DFT results

According to harmonic transition-state theory on optB88-vdW//rev-vdW-DF2, *COH → *OH + *C on RhSi(011) (MnP type, Si-terminated, cell axes b < a < c) (remark: the same calculation in rev-vdW-DF2 missed its lab check on barriers) has a log10 of the forward rate constant in s⁻¹ at 200 °C of 3.1, a log10 of the forward rate constant in s⁻¹ at 300 °C of 4.7, a log10 of the forward rate constant in s⁻¹ at 400 °C of 5.9 and a log10 of the reverse reaction rate per site in s⁻¹ at unit coverages and 300 °C of -4.4.
According to rev-vdW-DF2, the band of the rock of GeH3 bonded to Si (mixed with the motion of the slab's own bonds; 4 modes per cell) at the reacting site after the step Ge2H6(g) → GeH3* + GeH3* (at the two atoms of one dimer (bare Si and bare Si)) on otherwise H-covered Si0.25Ge0.75(001)-2×1 (2.5 nm² cell) (remark: the product may have lower forms) has an intensity-weighted band center in the harmonic approximation of 449 cm^-1.
According to r2SCAN on r2SCAN+rVV10 geometries, an O atom (in Cl2HfO; bonded to Hf; accepting an H bond from O) of the adsorbed product of the step O-HfCl3* + O → O-HfOCl2* + Cl (earlier: HfCl4 binds at O-H and loses Cl as HCl) on α-cristobalite SiO2(101) slab with single (Q3) silanols at a coverage of 4.9 nm⁻² (coverage 0.61 per nm²) (remark: the product may have lower forms) has an atoms-in-molecules (AIM) charge on O in the ground state of -0.74 e and a ground-state local spin moment of O of 0.69 μB.
At the LAK ΔSCF on r2SCAN geometries level, a Ga atom (with a share of the trapped electrons; neighbours O at 1.87, 1.92 and 1.96 Å; nearest metal Zn at 2.35 Å; 2.56 Å from the defect) at interstitial H (charge -1; as a hydroxyl; nearest metals Zn at 2.3 Å, Zn at 2.5 Å, Ga at 2.6 Å, Zn at 2.6 Å and Ga at 2.7 Å) in amorphous InGaZnO4 (remark: not checked against measurements; a learned potential made the glass; metals trap two of the electrons, and in HSE06 such forms are almost never as stable as charge +1; without the cell's charged background, about 0.2 eV higher per unit of positive charge) shows a Ga 2p core-level shift (CLS) from the mean Ga binding energy in the pristine film of -0.62 eV.
At the LAK level, Ga1 Pt3 in I4/mcm (r2SCAN structure) (remark: the lattice has imaginary phonons at 295 K in one or more functionals) shows a Fermi velocity averaged over the Fermi surface of 4.59 ×10⁵ m/s.
At the LAK ΔSCF on r2SCAN geometries level, an O atom (of a hydroxyl; neighbours In at 2.21 Å (which has 5 O), In at 2.22 Å (5 O), In at 2.28 Å (5 O); H at 0.972 Å; 0.97 Å from the defect) at an O vacancy holding two H (charge +2; as one H on metal and a hydroxyl; the missing O was bonded to 4 In; nearest metals In at 2.1 Å, In at 2.5 Å, In at 2.8 Å, In at 2.9 Å and In at 3.5 Å) in a-In2O3 (remark: a learned potential made the glass; without the cell's charged background, about 0.2 eV higher per unit of positive charge) shows an O 1s core-level shift (CLS) from the mean O binding energy in the pristine film of 2.79 eV.
At the DFT (PBEsol) level, vacancies created by randomly removing Si atoms in titanium monosilicide (TiSi) in Pnma (12.0 per 100 lattice sites, or 24% of the Si sites) (remark: the lattice partly rebuilt itself on relaxing; a cell changed shape, which a film might not allow; not fully relaxed) shows a r.m.s. atomic displacement √⟨u²⟩ relative to the lattice sites of 0.25 angstrom and a largest principal strain against the perfect crystal at equal volume (in any cell, uncertain by up to 2 points) of 5.7 %.
According to rev-vdW-DF2, Al(iPr-amd)(C2H5) adsorbed on Al-terminated θ-CuAl2(001) (iPr-amd: N,N'-diisopropylacetamidinate) (remark: this method missed its lab check) has a formation energy (reference phases: Al(s), CH4(g), NH3(g), H2(g)) of 5.76 eV.
At the r2SCAN + Boltzmann transport with a constant relaxation time level, C14 MoBe2 in P63/mmc (r2SCAN structure) (remark: this method missed its lab check on Hall coefficients for a constant mean free path; the mean Hall coefficient's sign depends on the scattering that is assumed) shows a low-field ordinary Hall constant at 295 K for a field applied along the a direction (positive if hole-like) of -4.10 ×10⁻¹⁰ m³/C, an initial slope dρ_H/dB of the ordinary Hall resistivity at 295 K for B ∥ c (negative if electron-like) of 2.25 ×10⁻¹⁰ m³/C and an ordinary ⟨R_H⟩ (295 K, B → 0, orientation average) of -1.98 ×10⁻¹⁰ m³/C.
According to ωB97X-D3(BJ), the reactant complex of the gas-phase reaction Si(CH3)3(NHSi(CH3)3) + Si(OH)(OSiH3)3 → Si(CH3)3(OSi(OSiH3)3) + Si(CH3)3(NH2) (singlet; second reactant: a molecular model of a lone silanol; surface modeled: silica) has a H-N bond distance (bond that forms during the reaction) of 1.84 angstrom and a MBO of the H–N bond that forms in the reaction of 0.14.
At the binary-encounter-Bethe (BEB) theory on Hartree-Fock orbitals with an ωB97M-V threshold level, gaseous RuF(CO)2 (name: dicarbonylfluororuthenium) (remark: not checked against measurements; Hartree-Fock's electronic state may differ from DFT's) shows a total electron-impact ionization cross section at 70 eV of 9.98 Å², a total electron-impact ionization cross section at 100 eV of 10.4 Å², a total electron-impact ionization cross section at 200 eV of 9.17 Å², a total electron-impact ionization cross section at 500 eV of 5.86 Å² and a total electron-impact ionization cross section at 1000 eV of 3.68 Å².
According to r2SCAN+rVV10, one He atom in hybrid organosilica glass (SiCOH) with CH2 substituted for one in four bridging oxygens (simulation cell Si32C16O48H32) (at one cell's lowest site, centred 2.93 Å from the nearest atom of the undisturbed glass, closest contact He to H 2.93 Å) (remark: not checked against measurements; the glass is a bond-switching model) has a gas insertion energy E_ins (w.r.t. the free gas, negative for binding) of -0.04 eV and a zero-point vibrational energy (ZPVE) correction to the solution energy of 0.01 eV.